Calculated properties

formula, space group, system, functional, remark, result
Ti3WRu4(11-20) slab, "R-3m, No. 166", 8.6-Å-thick slab, HSE06, doubtful: it includes the strain energy of another functional's geometry, surface energy 2.5 J/m²
ZrIrCu(100) slab, "Cmcm, No. 63", 6.3-Å-thick slab, PBEsol, -, surface energy 2.2 J/m²
CsSrCO3F, "Amm2, No. 38", "Sr-site Lu (Lu(Sr)), on 1 of 4 sublattice sites", WC, doubtful: it includes the strain energy of another functional's geometry, substitution energy 2.6 eV
HfZr4Al, "Amm2, No. 38", -, r2SCAN, -, energy of formation -0.1 eV per atom
RbCaBrI2, P21/m, "Te substituting for Br, 1 in 6", PBEsol, -, net spin moment of the cell 1 μB
SrInGaS4, "I222, No. 23", -, DD-r²SCANH, -, median energy of the optical transitions 7.786 eV
TiNb3C2N2, I4/mmm, "(100) surface, 4.4 Å film", r2SCAN, -, mean distance to the nearest neighbour 2.106 Å; distance between the film's outermost nuclei 2.421 Å; shortest distance between two atoms 2.016 Å
Ag3CuIn8, "P422, No. 89", "neutral Ag self-interstitial (Ag(i)), periodic cell with 24 atoms", PBEsol, -, density of states within about 0.4 eV of the Fermi level 0.337 states/eV per atom